Relaxed structures from a DFT study of an O vacancy near the interface of amorphous Al2O3 on monolayer WSe2

They can include metastable forms and reference structures, such as a clean host or a free molecule. Learned potentials proposed many of the starting structures, and made any amorphous part.

A periodic cell (Al128H16O199Se64W32), relaxed in HSE06+D3(BJ):
439
Lattice="13.1978 11.4296 0 -13.1978 11.4296 0 0 0 19.3007" pbc="T T T"
Se 0.638 0.808 1.648
Se 2.271 3.666 1.621
Se -5.959 6.516 1.61
Se 0.611 6.524 1.63
Se 3.926 6.507 1.59
Se 7.241 6.516 1.608
Se -7.619 9.392 1.589
Se -4.312 9.396 1.616
Se -1.028 9.399 1.63
Se 2.267 9.385 1.605
Se 5.578 9.391 1.59
Se 8.887 9.395 1.614
Se -9.269 12.25 1.611
Se 3.926 12.247 1.615
Se -5.959 12.256 1.623
Se 7.237 12.256 1.623
Se -7.614 15.092 1.621
Se 2.272 15.094 1.624
Se 5.582 15.092 1.627
Se 3.929 17.937 1.592
Se 0.613 17.956 1.635
Se -1.026 20.831 1.626
Se 2.271 20.819 1.598
Se -1.037 3.705 1.69
Se -2.673 6.55 1.665
Se 0.638 12.237 1.653
Se -2.666 12.258 1.655
Se 10.531 12.26 1.651
Se -4.321 15.112 1.658
Se -1.035 15.135 1.693
Se 8.874 15.113 1.659
Se -2.67 17.978 1.664
W -9.271 8.42 3.232
W -5.977 8.431 3.247
W 3.929 8.415 3.233
W 7.222 8.431 3.246
W -2.681 2.729 3.314
W 0.638 2.725 3.298
W -4.326 5.586 3.301
W -1.025 5.598 3.317
W 2.28 5.572 3.265
W 5.578 5.575 3.261
W 0.625 8.432 3.27
W -2.674 8.452 3.293
W -10.904 11.286 3.269
W -7.62 11.294 3.259
W -4.328 11.292 3.285
W -1.014 11.293 3.299
W 2.292 11.284 3.275
W 5.578 11.292 3.261
W 8.871 11.291 3.282
W 12.184 11.294 3.294
W 3.923 14.148 3.279
W 7.227 14.15 3.295
W -9.273 14.151 3.275
W -5.972 14.152 3.292
W -2.681 14.159 3.317
W 0.638 14.155 3.302
W -4.325 17.016 3.299
W -1.026 17.028 3.321
W 2.286 17.001 3.266
W 5.578 17.006 3.266
W -2.67 19.881 3.291
W 0.63 19.873 3.267
Se 0.653 0.812 4.924
Se 2.289 3.681 4.942
Se -5.988 6.546 4.924
Se 0.645 6.529 4.933
Se 3.931 6.525 4.905
Se 7.209 6.545 4.921
Se -7.64 9.376 4.888
Se -4.351 9.376 4.914
Se -1.011 9.389 4.939
Se 2.302 9.358 4.899
Se 5.56 9.373 4.888
Se 8.85 9.376 4.912
Se -9.26 12.244 4.925
Se -5.983 12.239 4.933
Se -2.679 12.238 4.947
Se 0.653 12.241 4.928
Se 3.939 12.239 4.928
Se 7.217 12.235 4.932
Se 10.52 12.238 4.943
Se -7.628 15.11 4.932
Se 2.29 15.111 4.945
Se 5.569 15.108 4.934
Se 0.653 17.97 4.926
Se 3.932 17.961 4.907
Se -1.009 20.822 4.937
Se 2.304 20.798 4.9
Se -1.015 3.679 4.962
Se -2.68 6.556 4.955
Se -4.338 15.11 4.962
Se -1.016 15.109 4.965
Se 8.863 15.109 4.963
Se -2.682 17.988 4.956
H 1.42 19 7.035
H 1.712 11.198 7.127
H 1.423 8.225 7.159
H -11.472 11.228 7.168
H -3.627 6.263 7.445
H -3.684 17.663 7.446
H -5.757 8.57 7.71
H 7.461 8.573 7.714
O -0.839 12.065 7.695
O 12.358 12.05 7.695
O -6.231 9.408 7.803
O 6.977 9.408 7.778
O -3.469 10.299 7.767
O 9.723 10.3 7.771
O -11.693 10.579 7.842
O 1.492 10.562 7.815
O 1.42 2.226 7.936
O 1.41 13.693 7.918
O -3.76 16.851 7.945
O -3.721 5.461 7.955
O 1.336 7.716 7.972
Al -2.554 11.863 8.047
O 1.336 19.059 7.995
O 6.863 6.118 8.139
O 4.234 7.563 8.084
Al 10.644 11.853 8.05
O 4.233 18.975 8.112
O -6.31 6.15 8.152
O -4.08 12.585 8.234
O 9.123 12.595 8.224
O -1.151 6.05 8.348
O -1.043 9.019 8.335
O 6.64 11.93 8.322
O 7.085 14.849 8.316
O -1.19 17.487 8.344
O -1.505 3.282 8.36
Al -5.135 10.908 8.392
Al 8.049 10.923 8.372
O -6.531 11.932 8.409
O 4.3 13.405 8.388
O -1.521 14.712 8.371
O -6.176 14.811 8.372
O -1.042 20.435 8.364
Al -0.211 2.199 8.465
O 4.355 4.787 8.532
Al -7.876 8.978 8.503
Al 5.335 8.98 8.478
O -8.888 13.425 8.485
Al -0.214 13.646 8.465
O 4.409 16.2 8.523
O -8.944 10.362 8.639
O 4.241 10.35 8.594
Al -0.185 10.609 8.606
Al -0.176 22.027 8.608
Al -0.318 7.438 8.713
Al 5.391 14.764 8.693
Al -0.322 18.848 8.732
Al -2.253 4.777 8.841
Al -5.239 4.983 8.82
Al -2.285 16.204 8.834
Al -5.28 16.368 8.818
Al 5.356 6.341 8.863
Al -7.843 14.807 8.933
Al 5.38 17.772 8.888
Al 2.741 7.395 9.004
Al -8.117 11.904 9.027
Al 5.07 11.887 8.975
Al 2.744 18.791 9.043
Al -2.61 9.479 9.057
Al 10.583 9.474 9.062
Al -10.571 13.49 9.106
Al 2.628 13.485 9.067
Al -4.987 13.737 9.126
Al 8.267 13.788 9.103
Al -10.732 10.327 9.388
Al 2.467 10.327 9.364
O -3.874 3.724 9.538
O -3.918 15.119 9.545
O -1.817 11.054 9.648
O 11.365 11.055 9.65
O 2.226 5.93 9.796
O -7.264 8.043 9.821
O 5.954 8.054 9.799
O -3.363 8.215 9.903
O 2.336 17.308 9.868
O -3.427 19.658 9.883
O 0.745 10.116 10.03
O -10.467 11.95 10.049
O 2.719 11.951 10.006
O 0.741 21.547 10.045
O -4.768 10.455 10.111
O 8.369 10.492 10.102
O -0.049 1.749 10.236
Al 3.51 4.728 10.169
O 2.91 8.721 10.191
O -0.02 13.187 10.23
Al 3.628 16.069 10.187
O 2.899 20.135 10.208
O 2.431 3.255 10.425
O 2.488 14.651 10.418
O 0.071 7.454 10.477
O 5.289 14.837 10.516
O 0.142 18.866 10.472
O 4.859 6.012 10.625
O 7.749 13.182 10.64
O -2.569 16.939 10.642
O 4.939 17.368 10.643
O -5.59 5.034 10.662
O -2.541 5.51 10.669
O 5.106 12.085 10.718
O -5.387 13.096 10.698
O -5.641 16.437 10.655
O -8.072 12.084 10.782
Al 0.963 5.998 11.103
Al -4.623 8.936 11.128
Al 8.521 8.961 11.109
Al 1.027 17.418 11.121
Al -3.961 4.445 11.238
Al -1.201 12.159 11.153
Al 11.95 12.156 11.151
Al -3.981 15.867 11.225
O 0.032 4.468 11.258
Al -2.457 7.26 11.296
O 0.072 15.9 11.259
Al -2.521 18.686 11.278
Al 0 9.228 11.382
Al 8.56 11.715 11.439
Al -0.012 20.641 11.377
Al 0.875 2.823 11.495
Al -7.437 7.656 11.49
Al 5.734 7.655 11.466
Al -4.542 11.65 11.475
Al 6.163 13.249 11.535
Al 0.927 14.244 11.492
Al -7.277 16.13 11.489
Al -6.903 13.055 11.645
Al 6.032 16.185 11.577
Al -9.685 12.045 11.695
Al 3.533 12.068 11.65
O -2.903 12.346 11.668
O 10.237 12.355 11.659
O -1.734 20.277 11.702
O -1.707 8.863 11.761
O -4.084 7.438 11.982
Al 3.017 8.718 11.976
O -6.264 8.909 12.009
O 6.895 8.916 12.009
O -4.137 18.873 11.958
Al 3.005 20.109 12
O -2.75 14.909 12.139
O -2.768 3.471 12.162
Al -1.487 4.72 12.185
O -0.517 10.848 12.238
Al -1.472 16.154 12.158
O -0.582 22.255 12.244
O 2.027 6.141 12.431
O -9.572 10.358 12.406
O 3.615 10.39 12.386
O 1.337 8.852 12.532
O -4.077 10.067 12.482
O 9.073 10.081 12.477
O 7.065 11.869 12.538
O 1.887 12.457 12.527
O 2.029 17.644 12.488
O 1.322 20.303 12.542
O -0.652 1.838 12.645
O 6.405 6.339 12.597
O -6.75 6.356 12.632
O -8.803 7.797 12.621
O 4.374 7.812 12.613
O -6.05 11.765 12.633
O -11.338 12.394 12.567
O -0.624 13.285 12.647
O -6.664 14.649 12.553
O 6.608 14.718 12.627
O -1.545 17.898 12.646
O -1.509 6.47 12.671
O -8.935 13.293 12.826
O 4.317 13.331 12.787
O 4.497 4.74 12.984
O 1.807 14.897 13.05
O 4.526 16.2 13.006
O 1.768 3.428 13.058
O -4.457 5.102 13.119
Al -5.09 6.742 13.149
Al -2.343 9.989 13.096
Al 10.835 10.002 13.058
O -4.494 16.509 13.07
Al -5.138 18.151 13.114
Al 10.591 13.348 13.221
Al -2.576 13.373 13.2
Al 0.307 0.493 13.467
Al 0.349 11.949 13.464
Al 7.381 9.636 13.586
Al -5.835 9.655 13.59
Al 2.627 5.077 13.683
O -4.461 13.638 13.709
Al 2.646 16.541 13.703
O -0.987 4.272 13.831
Al 4.983 6.453 13.754
O 8.733 13.627 13.777
Al -5.309 15.161 13.778
O -0.973 15.714 13.815
Al 5.009 17.895 13.789
Al -10.49 13.368 13.902
Al 2.755 13.405 13.875
Al -8.037 14.606 13.865
Al 5.207 14.646 13.894
Al 7.949 15.188 13.868
O 10.81 11.507 14.041
Al -9.245 10.384 14.137
Al 3.964 10.397 14.114
O -2.379 11.499 14.051
Al 7.512 12.424 14.124
Al -5.579 12.4 14.233
Al -1.383 7.08 14.297
O -5.301 8.028 14.337
O 7.894 8.01 14.318
Al 1.201 8.98 14.269
Al -1.388 18.502 14.272
Al 1.188 20.404 14.278
Al 0.476 3.54 14.371
O -2.215 8.696 14.404
Al 0.495 14.986 14.352
O -2.217 20.12 14.361
O -7.611 9.967 14.615
O 5.588 9.967 14.594
O 0.52 10.558 14.685
O 0.495 21.974 14.697
O 3.561 6.183 14.787
O -10.31 9.102 14.83
O 2.898 9.119 14.815
O -5.226 10.798 14.809
O 7.934 10.865 14.767
O 3.347 11.903 14.844
O 0.965 13.302 14.836
O -6.662 15.702 14.781
O 6.563 15.735 14.838
O 3.583 17.622 14.819
O 0.935 1.855 14.857
O 3.655 3.194 14.934
O 0.227 7.662 14.926
O -9.872 11.879 14.874
O -7.022 13.204 14.892
O 6.151 13.239 14.906
O 3.679 14.642 14.932
O 0.218 19.077 14.92
O -2.208 2.315 14.983
O 1.409 4.9 15.014
O -2.209 13.752 14.963
O 1.422 16.338 15.019
Al -1.979 4.059 15.325
Al -1.971 15.497 15.309
O 5.852 6.923 15.399
O -7.338 6.951 15.434
O -2.083 5.951 15.474
O -2.075 17.382 15.467
Al -2.538 12.086 15.715
Al 10.647 12.072 15.721
O -3.764 4.181 15.922
O -3.748 15.613 15.912
Al -5.62 7.641 16.073
Al 7.576 7.628 16.051
Al -2.616 8.969 16.143
Al -2.623 20.367 16.103
O -0.378 3.609 16.242
O -0.374 15.039 16.227
Al 4.406 6.427 16.291
O -4.284 12.638 16.273
Al 4.419 17.865 16.326
Al -7.421 10.148 16.39
Al 5.785 10.154 16.366
O 8.975 12.625 16.402
O -3.772 7.721 16.526
O 9.935 10.468 16.521
Al 0.226 10.588 16.509
Al 8.249 10.908 16.516
O 12.25 11.938 16.53
O -0.926 11.962 16.511
Al -6.568 16.13 16.477
Al 6.645 16.133 16.535
O -3.777 19.127 16.506
Al 0.205 21.998 16.518
Al 0.273 1.842 16.643
Al -10.156 8.963 16.644
Al 3.056 8.973 16.626
O -3.247 10.507 16.595
Al -4.951 10.88 16.552
Al -9.979 11.953 16.638
Al 3.236 11.964 16.612
Al 0.306 13.292 16.632
Al 3.64 3.489 16.688
Al 0.911 4.824 16.693
Al -3.526 5.942 16.662
Al 0.213 7.824 16.747
Al -7.105 13.191 16.662
Al 6.104 13.199 16.676
Al 3.647 14.922 16.69
Al 0.911 16.249 16.691
Al -3.531 17.353 16.65
Al 0.198 19.234 16.741
O -6.014 9.211 16.829
O 7.188 9.21 16.785
O -5.42 17.398 16.815
O 4.868 4.797 16.94
O -5.41 5.985 16.852
O -1.014 9.09 16.88
O 4.089 10.4 16.931
Al -4.232 14.247 16.948
O -1.033 20.494 16.869
O 1.372 9.184 16.973
O -9.118 10.389 16.953
Al 8.989 14.249 16.999
O 4.873 16.231 16.973
O 1.355 20.599 16.979
O -6.586 11.581 17.071
O 6.613 11.582 17.056
O -11.684 11.934 17.071
O 1.533 11.944 17.051
O -8.851 13.304 17.133
O 4.354 13.311 17.134
O -6.037 14.54 17.193
O 7.174 14.537 17.232
O 2.068 3.675 17.348
O 3.772 7.611 17.304
O 2.058 15.073 17.329
O 3.766 19.041 17.335
O 0.404 6.286 17.437
O 0.412 17.705 17.444
O -2.707 5.483 18.147
O -2.734 16.87 18.142
O -2.96 2.864 18.219
H -1.804 5.805 18.217
O -2.995 14.221 18.181
H -1.382 13.751 18.336
H -1.846 17.214 18.254
O -0.403 2.159 18.39
H -1.394 2.363 18.352
H -2.781 3.819 18.388
O -0.39 13.587 18.381
H -2.809 15.172 18.37
H 0.006 2.842 18.932
H -0.015 14.28 18.934
